{"formula": "orthorhombic Ge2Si", "sg": "Pmn2_1", "case": "-4.5% uniaxial strain along [001]", "xc": "GFN1-xTB (tight binding)", "energy relative to the unstrained structure [meV per atom]": 10.40, "uniaxial stress (+ tensile, − compressive) [GPa]": -2.929}
{"formula": "cubic ordered CuZnAs0.25P0.75", "sg": "P-43m", "case": "-1.5% biaxial strain in the (001) plane", "xc": "DFT (LDA)", "remark": "doubtful", "energy relative to the unstrained structure [meV per atom]": 1.675}
{"formula": "tetragonal LaNaO12Sr2Ti4", "sg": "P-42m", "case": "+1.6% biaxial strain in the (001) plane, other dimensions held", "xc": "revPBE+U", "energy relative to the unstrained structure [meV per atom]": 6.714, "average in-plane stress (tensile positive) [GPa]": 5.253}
{"formula": "IrWO5", "sg": "Amm2", "case": "+1.6% biaxial strain in the (001) plane", "xc": "MACE-MPA-0 (machine-learned potential)", "energy relative to the unstrained structure [meV per atom]": 9.391, "average in-plane stress (tensile positive) [GPa]": 6.622}
{"formula": "hexagonal ordered VW0.5Mo0.5S4", "sg": "P-6m2", "case": "-1.5% biaxial strain in the (0001) plane", "xc": "DFT (LDA)", "remark": "doubtful", "energy relative to the unstrained structure [meV per atom]": 6.706, "average in-plane stress (tensile positive) [GPa]": -4.568}
{"formula": "trigonal AlIn2N4Y", "sg": "P3m1", "case": "+1.5% biaxial strain in the (0001) plane", "xc": "DFT-PBE", "energy relative to the unstrained structure [meV per atom]": 4.133, "average in-plane stress (tensile positive) [GPa]": 3.009}
{"formula": "CaWO4", "sg": "I41/a", "case": "-3% biaxial strain in the (001) plane", "xc": "MACE-MPA-0 (machine-learned potential)", "energy relative to the unstrained structure [meV per atom]": 13.45, "average in-plane stress (tensile positive) [GPa]": -5.649}
{"formula": "rhombohedral ordered GaP0.4As0.4Sb0.2", "sg": "R3m", "case": "-3% biaxial strain in the (0001) plane", "xc": "GFN1-xTB (tight binding)", "energy relative to the unstrained structure [meV per atom]": 18.70, "average in-plane stress (tensile positive) [GPa]": -4.331}